First-principles data

Task: estimate the HSE06 hybrid DFT result for MgAl2GeN4 (I-42m, tetragonal).
Answer: total magnetic moment per atom 0.00 Bohr magnetons per atom